First-principles data

Crystal & System & Theory & Remark & Result \\
\hline
loss of one F atom from adsorbed MoF₆ to the Mo(110) surface, leaving MoF₅* and F*, at a silicon precoverage of 10.7 atoms per nm² & 1.12 nm² surface supercell & rev-vdW-DF2 & this method missed its lab check on clean surfaces' barriers; the surface itself rearranges; only an estimate, as no saddle converged; further bonds break past the saddle & ETS − EIS, with the adsorbed reactant as initial state 0.11 eV; ETS − E(gas-phase reactant) -1.79 eV \\
dissociation step *CCCC → *CCC + *C on the (101̄5) facet of Ru & - & r2SCAN+rVV10//rev-vdW-DF2 & the same calculation in rev-vdW-DF2 missed its lab check & ETS − EIS, with the adsorbed reactant as initial state 1.08 eV \\
elementary step *CH₂CC → *CHCC + *H over Sc/Si-terminated ScSi(010) (lattice parameters ordered c < a < b) & - & rev-vdW-DF2 & this method missed its lab check & ETS − EIS, with the adsorbed reactant as initial state 1.22 eV \\
the reaction AlF2I* → AlF2* + I* on Al/Ir-terminated IrAl(110) & - & r2SCAN+rVV10//rev-vdW-DF2 & the same calculation in rev-vdW-DF2 missed its lab check; a pose with a barely broken bond is lower; DFT didn't follow the whole path & ETS − EIS, with the adsorbed reactant as initial state 0.01 eV \\
the reaction SiH2F2* → SiHF2* + H* on Si-terminated PtSi(011) (axes b < a < c) & - & r2SCAN+rVV10//rev-vdW-DF2 & the same calculation in rev-vdW-DF2 missed its lab check & ETS − EIS, with the adsorbed reactant as initial state 0.31 eV; ETS − E(gas-phase reactant) 0.03 eV \\
decomposition of surface-bound RuO(OH) to surface-bound RuO and OH on aluminum-terminated RuAl(100) & - & RPBE//rev-vdW-DF2 & - & ETS − EIS, with the adsorbed reactant as initial state 0.66 eV \\
the reaction CH2NH* → CH2* + NH* on Si/Ti-terminated C54-TiSi2(131) (axes a < b < c) & - & RPBE//rev-vdW-DF2 & - & ETS − EIS, with the adsorbed reactant as initial state 1.21 eV; ETS − E(gas-phase reactant) -0.27 eV \\
elementary step CH₃C(CH₃)OH* + * → CH₃C(CH₃)O* + H* on Co(0001) & - & rev-vdW-DF2 & this method missed its lab check & ETS − EIS, with the adsorbed reactant as initial state 0.69 eV \\
dissociation of adsorbed SiHOC(CH₃)(CHC(CH₃)(O)) into acac* and SiH* on Cu(111) & acac: acetylacetonate & optB88-vdW//rev-vdW-DF2 & the same calculation in rev-vdW-DF2 missed its lab check & ETS − EIS, with the adsorbed reactant as initial state 0.79 eV \\
reaction Sc(Cp)* → Sc(cyclo[CCHCHCHCH])* + H* on Al/Sc-terminated Al3Sc(111) & - & r2SCAN+rVV10//rev-vdW-DF2 & the same calculation in rev-vdW-DF2 missed its lab check & ETS − EIS, with the adsorbed reactant as initial state 1.26 eV \\
the reaction SiF2CH3* → CH3* + SiF2* on Ru/Si-terminated CsCl-type RuSi(110) & - & rev-vdW-DF2 & this method missed its lab check & ETS − EIS, with the adsorbed reactant as initial state 0.98 eV \\
dissociation of SiCl₂* into SiCl* and Cl* on the Si-terminated TiSi(210) surface (lattice parameters b < c < a) & - & r2SCAN+rVV10//rev-vdW-DF2 & the same calculation in rev-vdW-DF2 missed its lab check & ETS − EIS, with the adsorbed reactant as initial state 0.24 eV; ETS − E(gas-phase reactant) -2.39 eV \\